Calculated properties

Calculations on AsSb2P3 (space group Cm) with r2SCAN-L (remark: doubtful: it includes the strain energy of another functional's geometry) yield a mixing energy relative to AsP5 and AsSb5 in the Cm structure of 54.13 meV/atom.